Simulation summary

According to r2SCAN+rVV10, orthorhombic Cs5RbPtTe2(102) surface in Pnma (remark: may be polar) has a surface energy σ of 0.31 J m⁻².